Computed values

| compound | case | method | remark | shift of the electron barrier (positive if the effective work function rises) [eV] |
|---|---|---|---|---|
| V_O in Mo(110)/a-Al₂O₃/Mo(110) | 1.1 Å from the outermost electrode layer at interface 1, site with 1 Al + 3 Mo nearest neighbours, areal density 8.9×10¹³ cm⁻² | r²SCAN | one site in one model; only its sign was checked against measurements | 0.06 |
| Si on Hf's site in a stack of amorphous HfO2 between TiN(001) electrodes with 5.2 more O per nm² | 3.1 Å from the electrode's outer plane at interface 1, in the amorphous HfO2, at a site bonded to 1 N + 7 O, 8.6×10¹³ per cm² | LAK | one site in one model; the defect moves or rebonds away from this site; only its sign was checked against measurements | -0.16 |
| Mg-for-Hf substitution in a monoclinic HfO₂(001) stack with Ti₃AlC(001) electrodes on both sides | 2.9 Å from the outermost electrode plane at interface 1, site bonded to 6 O, 7.5×10¹³ cm⁻² | HSE | one site in one model; run without spin; only its sign was checked against measurements | 0.30 |
| an O vacancy in a stack of amorphous Al2O3 between TiN(001) electrodes with 5.2 more O per nm² | 3.8 Å from the electrode's outer plane at interface 2, in the amorphous Al2O3, at a site bonded to 3 Al, 8.6×10¹³ per cm² | HSE | one site in one model; includes a wider rearrangement of the stack; another form of the defect shifts it differently; only its sign was checked against measurements | -0.85 |
| Ti-site Al in the TiN(111)/o-phase Hf₀.₅Zr₀.₅O₂/TiN(111) capacitor enriched in O by 5.6 atoms/nm² | electrode surface layer at interface 1, local coordination 3×N + 3×O, areal concentration 6.3×10¹³ cm⁻² | HSE | one site in one model; run without spin; only its sign was checked against measurements | -0.05 |
| La on Zr's site in a stack of monoclinic ZrO2(010) between TiN(001) electrodes | 2.7 Å from the electrode's outer plane at interface 1, at a site bonded to 1 N + 6 O, 9.2×10¹³ per cm² | HSE | one site in one model; only its sign was checked against measurements | 0.01 |
| N on O's site in a stack of amorphous Al2O3 between TaN(001) electrodes | 2.1 Å from the electrode's outer plane at interface 1, at a site bonded to 2 Al + 1 Ta, 8.0×10¹³ per cm² | LAK | one site in one model; only its sign was checked against measurements | 0.29 |
| Si site occupied by Al in a stack of amorphous SiO₂ between two Mo(110) contacts with an extra 1.8 O per nm² | interface #1, 3.2 Å from the electrode's outermost atomic layer, in amorphous SiO₂, CN = 4 (O), 8.9×10¹³/cm² | GGA-PBEsol | one site in one model; includes a wider rearrangement of the stack; only its sign was checked against measurements | 0.24 |
| N interstitial in a metal–insulator–metal stack of amorphous HfO₂ with Pt(111) electrodes | separation of 0.9 Å from the electrode's top atomic plane facing interface 1, areal concentration 9.9×10¹³ cm⁻² | HSE | one site in one model; run without spin; only its sign was checked against measurements | 0.00 |
| Cl-for-O substitution in a monoclinic HfO₂(001) stack with TaN(001) electrodes on both sides | 2.2 Å from the outermost electrode layer at interface 1, site with 2 Hf + 1 Ta nearest neighbours, areal density 7.5×10¹³ cm⁻² | GGA-PBEsol | one site in one model; only its sign was checked against measurements | -0.22 |
| interstitial O in an amorphous SiO₂ stack with W(110) electrodes on both sides and 1.8 extra O per nm² | separation of 1.2 Å from the electrode's top atomic plane facing interface 1, areal concentration 8.8×10¹³ cm⁻² | LAK | one site in one model; only its sign was checked against measurements | 0.09 |
| N-for-O substitution in the Ru(0001)/a-SiO₂/Ru(0001) stack (excess O: 1.1 nm⁻²) | 1.2 Å from the outermost electrode layer at interface 1, site with 1 Ru + 1 Si nearest neighbours, areal density 10.5×10¹³ cm⁻² | GGA-PBEsol | one site in one model; the defect moves or rebonds away from this site; only its sign was checked against measurements | -0.20 |
| F-for-O substitution in the W(110)/a-Al₂O₃/W(110) stack (excess O: 6.2 nm⁻²) | 1.8 Å from the outermost electrode layer at interface 1, site with 1 Al + 3 W nearest neighbours, areal density 8.8×10¹³ cm⁻² | GGA-PBEsol | one site in one model; the defect moves or rebonds away from this site; only its sign was checked against measurements | 0.23 |
| extra O atom at an interstitial site in a stack of monoclinic HfO₂(010) between W(110) electrodes | separation of 1.7 Å from the electrode's top atomic plane facing interface 1, areal concentration 9.4×10¹³ cm⁻² | HSE | one site in one model; only its sign was checked against measurements | 0.07 |
| O_N substitution in the TiN(001)/amorphous Ta₂O₅/TiN(001) sandwich | electrode surface layer at interface 1, local coordination 1×Ta + 5×Ti, areal concentration 8.6×10¹³ cm⁻² | HSE | one site in one model; the oxide holds a little charge at the Fermi level; only its sign was checked against measurements | -0.21 |
| interstitial F in a stack of orthorhombic Hf0.5Zr0.5O2 between W(001) electrodes with 6.0 more O per nm² | separation of 2.5 Å from the electrode's top atomic plane facing interface 1, areal concentration 7.5×10¹³ cm⁻² | GGA-PBEsol | one site in one model; the defect moves or rebonds away from this site; includes a wider rearrangement of the stack; only its sign was checked against measurements | 0.13 |